1. thermal atomic layer deposition of Cu on Cu(111) using [CuI]3 and N₂H₄, doses: 10 Pa for 2 s then 100 Pa for 10 s, with 5 s purges: a mean-field microkinetic model on optB88-vdW//rev-vdW-DF2 (worse than guessing on published processes) (remark: this model missed its lab check; growth may be false or begin too cold, as the functionals may put it too far downhill; unlimited, CVD-like growth from an endless supply of gas) net Cu growth per cycle (300 °C) 0.26 atoms/nm², net Cu growth per cycle (400 °C) 4.5 atoms/nm²